At the r2SCAN+rVV10 level, Au4BaSb2Sn (P4/mmm, No. 123) shows a DOS(E_F) of 0.32 per eV per atom.